DFT results

PET-OMAD-S (machine-learned potential) run on beta-MoGe2 (I4/mmm) finished: C44 = 126.3 GPa, polycrystalline Poisson's ratio ν (Hill average) = 0.201, longitudinal sound speed in the polycrystalline material = 6.116 km/s, polycrystalline transverse sound velocity = 3.740 km/s, Θ_D (elastic) = 500.7 K
PET-OMat-S (machine-learned potential) run on BeMg4S5 (R3m) finished: Hill shear modulus = 20.17 GPa, aggregate Young's modulus Y (VRH) = 54.31 GPa, C11 = 86.94 GPa, C12 = 45.20 GPa, C13 = 38.15 GPa, C33 = 116.3 GPa
DFT-PBEsol run on MgRuIn (Amm2, No. 38) finished: average volume per atom = 16.8 A^3/atom
rev-vdW-DF2 run on SnTiPtSe6 (P312, No. 149) finished: average volume per atom = 23.8 A^3/atom
DFT-r2SCAN run on La2Pd6In (P-3m1, No. 164) finished: C44 = 21.87 GPa, polycrystalline Poisson's ratio ν (Hill average) = 0.363, longitudinal sound speed in the polycrystalline material = 3.921 km/s, polycrystalline transverse sound velocity = 1.819 km/s, Θ_D (elastic) = 224.4 K
r²SCAN+rVV10 run on Nb2Mo2CN3 (P3m1, No. 156), -2.4% uniaxial strain along [0001] finished: electronic DOS in a window of about ±0.2 eV centered on the Fermi energy = 0.400 states/eV per atom
DD-RSH-CAM run on COS (R3m, No. 160) finished: calculated minimum direct band gap = 8.535 eV
DFT-PBEsol run on CaCu4In (F-43m, No. 216), +2% biaxial strain in the (110) plane finished: electronic DOS in a window of about ±0.2 eV centered on the Fermi energy = 0.462 states/eV per atom, strain energy = 6.069 meV atom⁻¹, average of the two in-plane principal stresses (tension taken as positive) = 3.278 GPa
PET-OMat-S (machine-learned potential) run on Co6PtNi2 (P-3m1) finished: Hill shear modulus = 101.1 GPa, aggregate Young's modulus Y (VRH) = 255.1 GPa, C11 = 351.0 GPa, C12 = 114.8 GPa, C13 = 80.39 GPa, C33 = 354.4 GPa
DFT-r2SCAN run on Cu2MnSiSSe3 (Cm, No. 8), on the lattice of Cu2CdSiSSe3 finished: Hill shear modulus = 27.05 GPa, aggregate Young's modulus Y (VRH) = 70.58 GPa, largest atomic spin magnetic moment = 4.395 μB, polycrystalline Poisson's ratio ν (Hill average) = 0.304, longitudinal sound speed in the polycrystalline material = 4.566 km/s, polycrystalline transverse sound velocity = 2.420 km/s
vdW-DF-C09 run on CuSn2 (Fm-3m), on the lattice of IrSn2 (remark: doubtful) finished: electronic DOS in a window of about ±0.2 eV centered on the Fermi energy = 0.465 states/eV per atom, avg. Fermi velocity v_F = 11.25 10⁵ m/s
DFT-r2SCAN run on Al4BAs3Sb2 (Cm, No. 8) finished: electron band mass = 0.29 m₀
DFT-PBEsol run on Fe2Ir5Si (Pbam, No. 55) (remark: not the ground state) finished: softest optical mode frequency at q = 0 (negative if unstable) = 54.12 cm-1
DFT-HSE06 run on ScPtAgAl (F-43m, No. 216) finished: average volume per atom = 16.8 A^3/atom
DFT-PBEsol run on ZrPd2Co (P4/mmm) finished: average volume per atom = 14.6 A^3/atom
DFT-PBEsol run on Ca2CrAs3 (P-1, No. 2) finished: electronic DOS in a window of about ±0.4 eV centered on the Fermi energy = 0.493 states/eV per atom, Hill shear modulus = 24.70 GPa, aggregate Young's modulus Y (VRH) = 63.74 GPa, polycrystalline Poisson's ratio ν (Hill average) = 0.290, longitudinal sound speed in the polycrystalline material = 4.266 km/s, polycrystalline transverse sound velocity = 2.320 km/s